Computed values

Crystal	Symmetry	Case	Method	Remark	Result
reaction Ni(CH2CHCH2)(Cp)* → Ni(CH2CHCH)(Cp)* + H* on Ni-terminated δ-Ni2Si(100) (axes b < a < c) precovered with 2.9 N(CH3)2 per nm²	-	supercell area of 1.05 nm²	RPBE//rev-vdW-DF2	the surface itself rearranges; the layer rearranges into a higher form than its reference, and a lower one may exist; it binds differently on the clean surface	energy of the transition state less that on the clean surface, both relative to the gas 2.99 eV
gas-phase metathesis of Nb(CH3)3Cl2 with SiH3N(CH3)2 to form Nb(N(CH3)2)(CH3)3Cl and SiH3Cl	-	-	transition-state theory with Eckart tunneling on PW6B95-D3(BJ)//ωB97X-D3(BJ)	not checked against measurements	log10 of the rate constant in cm³ molecule⁻¹ s⁻¹ (100 °C, high-pressure limit) -25.2; log10 of the rate constant in cm³ molecule⁻¹ s⁻¹ (200 °C, high-pressure limit) -23.3; log10 of the rate constant in cm³ molecule⁻¹ s⁻¹ (300 °C, high-pressure limit) -22.1; log10 of the rate constant in cm³ molecule⁻¹ s⁻¹ (400 °C, high-pressure limit) -21.1
amorphous In-Zn oxide (In:Zn = 2:1)	-	In atom (with a share of the trapped electrons; neighbours O at 2.05, 2.12 and 2.35 Å; nearest metal In at 2.77 Å; 2.67 Å from the defect) at interstitial H (charge -1; as a hydroxyl; nearest metals Zn at 2.4 Å, Zn at 2.5 Å, In at 2.7 Å, In at 2.8 Å and In at 3.0 Å)	r²SCAN	not checked against measurements; a learned potential made the glass; metals trap two of the electrons, and in HSE06 such forms are almost never as stable as charge +1; includes a lasting rearrangement of the glass; without the cell's charged background, about 0.2 eV higher per unit of positive charge; with the core hole its sign may differ	initial-state In 1s binding-energy shift (relative to its element's mean in the defect-free film) 0.54 eV; initial-state In 1s binding-energy shift (relative to the same atom without the defect) 0.20 eV
a 2-atom Mg cluster on bare TiN(100)	-	lowest form found, unreacted with the surface	GGA-PBEsol	the same calculation in r2SCAN+rVV10 missed its lab check	binding energy per atom against isolated adatoms (positive if bound) 0.28 eV; energy to detach one atom as an isolated adatom 0.56 eV; energy per atom relative to the bulk metal 0.72 eV; binding energy per atom against free atoms (positive if bound) 1.00 eV
short-circuited W(110)/Hf0.5Zr0.5O2(001)/W(110) capacitor with a polar Pca2_1 film	-	8 cation planes thick, ordered alloy, bcc W strained to fit the film, abrupt single-domain model, polarization counted from cubic fluorite, with Ti in place of all the outermost cations at its top interface, polarized away from the top interface	r²SCAN+rVV10	not checked against measurements	shift of the top interface's electron barrier from the stoichiometric interface's 0.24 eV
Cu	Fm-3m	free-standing 1.14 nm thick (110) film, 9 atomic layers, with 5.5 O atoms/nm² adsorbed in an ordered layer on the top face, 300 K, current along [1-10]	PBEsol on rescaled r²SCAN geometries	not checked against measurements	ballistic conductance per width 9.78 G₀/nm; ballistic conductance per cross-sectional area 0.668 ×10¹⁵ S/m²; ratio to the bulk's ballistic conductance per area 0.564; ratio to the bulk's conductivity (at the same constant relaxation time) 0.388; ratio to the clean film's ballistic conductance (along the same crystal direction) 0.565
amorphous Ga-Zn oxide (Ga:Zn = 1:1)	-	O atom (neighbours Zn at 1.91 Å (which has 4 O), Zn at 1.95 Å (3 O), Zn at 2.04 Å (4 O), Zn at 2.07 Å (4 O); 2.75 Å from the defect) at an O vacancy with one H 2.2 Å away (charge -1; as H on metal; the missing O was bonded to 2 Ga and 2 Zn; the metals nearest to the vacant site are Ga at 1.4 Å, Ga at 1.6 Å, Zn at 2.1 Å, Zn at 2.6 Å and Zn at 2.7 Å)	r²SCAN ΔSCF	not checked against measurements; a learned potential made the glass; metals trap two of the electrons; without the cell's charged background, about 0.2 eV higher per unit of positive charge	core-level O 1s binding-energy shift (relative to its element's mean in the defect-free film) -0.71 eV
hydroxylated bixbyite In2O3 (111) surface at a bridging-OH density of 3.4 nm⁻²	-	etch step *In + *OH + HF(g) + H2O(g) → *In-F + H2O(g) + H2O(g) (HF turning OH into H2O, with H2O as the proton's relay), cell area 1.78 nm²	r²SCAN+rVV10	not checked against measurements; includes a rearrangement after desorption	desorption energy of both gaseous products 1.98 eV